First-principles data

[DFT-r2SCAN] MnFe2Co3 in P4/mmm: a-axis length = 2.841 Å, c lattice constant = 8.558 Å, mass density = 8.254 g/cc, average nearest-neighbor distance = 2.444 Å, shortest Co–neighbor distance in the first coordination shell = 2.423 Å, largest Co–ligand distance in the first coordination shell = 2.999 Å
[DFT-r2SCAN] Al6AuBa in P4/mmm: a-axis length = 4.459 Å, c lattice constant = 8.516 Å, mass density = 4.866 g/cc, average nearest-neighbor distance = 2.745 Å
[DFT-r2SCAN] ordered PbSe0.25Te0.75 in Pmmm: a-axis length = 4.552 Å, lattice parameter b = 6.473 Å, c lattice constant = 9.112 Å, mass density = 7.983 g/cc, average nearest-neighbor distance = 3.190 Å
[DFT-r2SCAN] ordered In0.6Al0.4P in I-4m2, -2% equibiaxial strain in (001): a-axis length = 3.969 Å, c lattice constant = 29.30 Å, mass density = 3.982 g/cc, average nearest-neighbor distance = 2.451 Å, shortest In–neighbor distance in the first coordination shell = 2.519 Å, largest In–ligand distance in the first coordination shell = 2.530 Å
[r2SCAN+D3(BJ)] Br8MgPb2Zn in C2/m, ε_[010] = -4.5%, uniaxial: a-axis length = 12.67 Å, lattice parameter b = 7.625 Å, c lattice constant = 9.441 Å, mass density = 5.310 g/cc, average nearest-neighbor distance = 2.716 Å, shortest Mg–neighbor distance in the first coordination shell = 2.674 Å
[DFT-HSE06] Ca3Al2O6 in I4/mmm, at 6 GPa: a-axis length = 3.612 Å, c lattice constant = 18.64 Å, mass density = 3.691 g/cc, average nearest-neighbor distance = 1.936 Å; vs expt.: Ca3Al2O6 (cubic, Pa-3) at ambient pressure: density = 3.04 g/cm³ (298 K)
[DFT-r2SCAN] As2GaIn2Sb in Cm: a-axis length = 14.33 Å, lattice parameter b = 4.308 Å, c lattice constant = 6.119 Å, mass density = 5.539 g/cc, average nearest-neighbor distance = 2.566 Å, β (conventional cell) = 115.0 deg
[DFT-HSE06] CdZn3O4 in P-4m2, +0.5% uniaxial strain along [001]: a-axis length = 3.298 Å, c lattice constant = 9.500 Å, mass density = 5.987 g/cc, average nearest-neighbor distance = 2.011 Å, shortest Zn–neighbor distance in the first coordination shell = 1.986 Å, largest Zn–ligand distance in the first coordination shell = 1.988 Å